At the r2SCAN+rVV10 level, bis(2,4-dimethylpentadienyl)ruthenium adsorbed on hydroxylated m-ZrO2(-111) with 4.5 × 10¹⁴ bridging OH/cm² (1.33 nm² cell) shows a shortest C–Zr distance between the molecule and the surface (C in the molecule, Zr in the surface) of 2.93 Å and a net Bader charge of the adsorbed molecule of 0.02 e.